Calculated properties

At the BLYP level, ordered SrHf0.5Zr0.5P2 in P2/m shows a density of states within about 0.2 eV of the Fermi level of 0.123 states/eV per atom.

At the PBEsol level, SrNiSi in P4/nmm (ε_biax = -0.5% in the (001) plane) shows a density of states within about 0.2 eV of the Fermi level of 0.593 states/eV per atom, an energy relative to the unstrained cell of 0.294 meV/atom and a mean in-plane stress, positive in tension of -0.464 GPa.